DFT results

ordered Mg0.5Cd0.25Hg0.25Se [Pm] / DFT (r2SCAN) / d_min(Hg–first shell) 2.643 angstrom / first-shell Hg bond distance (max.) 3.187 angstrom
CdHgZn2S4 [Cm] / hybrid DFT (HSE06) / d_min(Hg–first shell) 2.536 angstrom / first-shell Hg bond distance (max.) 2.547 angstrom